zinc-blende GaP (F-43m) (-1% biaxial strain in the (001) plane) was studied in DFT-PBEsol, where its m_h* (harmonic average over directions) equals 0.209 mₑ, its G_H equals 53.40 GPa, its isotropic Young's modulus in the Voigt–Reuss–Hill (VRH) scheme equals 133.6 GPa, its elastic strain energy equals 1.906 meV per atom and its average in-plane stress (tensile positive) equals -1.465 GPa. Experiment gives unstrained GaP (F-43m) a hole mass of 0.67 m_e (300 K), a shear modulus of 56.5 GPa and a Young's modulus of 140 GPa. Na3YLu2S6 (C2/m) was studied in DFT-PBEsol, where its m_h* (harmonic average over directions) equals 0.499 mₑ, its G_H equals 33.58 GPa, its isotropic Young's modulus in the Voigt–Reuss–Hill (VRH) scheme equals 82.50 GPa, its Γ-point frequency of the computational cell's topmost phonon branch equals 280.1 cm-1, its ΔE_mix vs. R-3m NaYS2 and R-3m NaLuS2 equals 0.809 meV per atom and its Voigt-Reuss-Hill Poisson ratio ν_VRH equals 0.228. Within DFT-PBE, CuBr (P63mc) is found to have a m_h* (harmonic average over directions) of 0.489 mₑ. Measurements on CuBr (F-43m) find a hole mass of 1.4 m_e (from emission band temperature shift, exciton-electron collision emission). Within DFT-PBEsol, rock salt calcium monosulfide is found to have a m_h* (harmonic average over directions) of 0.469 mₑ. Within DFT-PBEsol, antifluorite dilithium telluride (Fm-3m, cubic) (+2.4% strain along the [111] axis, no transverse cell relaxation) is found to have a m_h* (harmonic average over directions) of 0.458 mₑ, an elastic strain energy of 2.174 meV per atom and a uniaxial stress (+ tensile, − compressive) of 1.270 GPa. tetragonal ordered Ga0.5Al0.5P (P-4m2, tetragonal) (-1% (001) biaxial strain) was studied in DFT-PBEsol, where its m_h* (harmonic average over directions) equals 0.271 mₑ, its G_H equals 49.25 GPa, its isotropic Young's modulus in the Voigt–Reuss–Hill (VRH) scheme equals 125.0 GPa, its C11 equals 167.5 GPa and its C12 equals 36.35 GPa. Within AM05, tetragonal ordered Mg0.5Zn0.5O (P4/mmm, tetragonal) (+2.4% equibiaxial strain in (001), other strain components zero) is found to have a m_h* (harmonic average over directions) of 0.750 mₑ, an elastic strain energy of 12.06 meV per atom and an average in-plane stress (tensile positive) of 7.960 GPa. tetragonal Ga2AlN3 (I-4m2, tetragonal) was studied in DFT-PBE, where its m_h* (harmonic average over directions) equals 0.428 mₑ.